* reaction Hf(cyclo[C(CH2)CHCHCHCH])(CH3O)(MeCp)(CH3)* → Hf(CH3O)(MeCp)(CH3)* + cyclo[C(CH2)CHCHCHCH]* on Hf/N-terminated HfN(100): RPBE//rev-vdW-DF2 (remark: an adsorbate's ring lies on the surface, and has nearly left its metal; the saddle has no imaginary mode on a rigid slab) activation barrier from the adsorbed reactant 0.28 eV